With DFT (PBEsol), we obtain for NiAs-type SnCu an electronic density of states near the Fermi level (within about 0.2 eV) of 0.329 states/eV per atom and a Fermi velocity averaged over the Fermi surface of 11.60 10⁵ m/s. With DFT (LDA), we obtain for a (010)-oriented surface of TiMoSi$_2$ in P2$_1$/m (5.9 Å thick film) an electronic density of states near the Fermi level (within about 0.2 eV) of 0.791 states/eV per atom. Calculations on a (10$\bar{1}$0)-oriented surface of NiAs-type vanadium monophosphide (8.0 Å thick film) with WC yield an electronic density of states near the Fermi level (within about 0.2 eV) of 0.906 states/eV per atom. Calculations on a (110)-oriented surface of MoReS$_2$Te$_2$ in Imm2 (5.0 Å thick film) with DFT (PBEsol) yield an electronic density of states near the Fermi level (within about 0.2 eV) of 0.461 states/eV per atom. Calculations on IrPtGeSi in Pmn2$_1$ with DFT (r2SCAN) yield an electronic density of states near the Fermi level (within about 0.2 eV) of 0.131 states/eV per atom. With DFT (PBE), we obtain for a (10$\bar{1}$0)-oriented surface of zirconium(III) nitride (ZrN) in P6$_3$/mmc (5.5 Å thick film) an electronic density of states near the Fermi level (within about 0.2 eV) of 0.308 states/eV per atom. With RPBE, we obtain for the (101) surface of KFe2As2 in I4/mmm (7.1 Å film) an electronic density of states near the Fermi level (within about 0.2 eV) of 0.747 states/eV per atom, an electron spin polarization in an energy window around E$_F$ of -54.64 % and a maximum local spin moment of 2.106 μB. Calculations on a (110)-oriented surface of MoFePtNi in P4mm (5.7 Å thick film) with DFT (PBE) yield an electronic density of states near the Fermi level (within about 0.2 eV) of 1.018 states/eV per atom, an electron spin polarization in an energy window around E$_F$ of -32.28 % and a maximum local spin moment of 3.036 μB. Calculations on a (11$\bar{2}$0)-oriented surface of CdCrSe$_2$ in R3m (8.3 Å thick film) with WC yield an electronic density of states near the Fermi level (within about 0.2 eV) of 0.239 states/eV per atom, an electron spin polarization in an energy window around E$_F$ of 100 % and a maximum local spin moment of 4.005 μB. Calculations on a (100)-oriented surface of LaIrGe$_3$ in I4mm (8.9 Å thick film) with DFT (PBE) yield an electronic density of states near the Fermi level (within about 0.2 eV) of 0.447 states/eV per atom. With DFT (PBE), we obtain for a (311)-oriented film of gold (Au) (~9 Å thick, outermost Au replaced by Pt) an electronic density of states near the Fermi level (within about 0.2 eV) of 0.560 states/eV per atom. With DFT (PBEsol), we obtain for a (110)-oriented surface of CoNi$_2$Cu in Pmm2 (8.0 Å thick film) an electronic density of states near the Fermi level (within about 0.2 eV) of 1.246 states/eV per atom, an electron spin polarization in an energy window around E$_F$ of -70.59 % and a maximum local spin moment of 1.761 μB.